crystal  space group  case  method  D(E) averaged from about 0.4 eV below to about 0.4 eV above EF [states/eV per atom]
Ru8PtRh3  P-1  middle pair  r2SCAN+SOC  0.982
RuO2  #136  substitutional Mo impurity at the Ru site (Mo_{Ru}), 1 out of 8  GGA-PBEsol  0.664